{"compound": "Hg2Zn3(CN)4Cl2", "space_group": "Cm", "method": "r2SCAN+rVV10", "formation energy [eV per atom]": 0.0}
{"compound": "(SCl2)(Br2)", "space_group": "P2/c", "method": "r2SCAN+rVV10", "magnetic moment [μB per atom]": 0.0}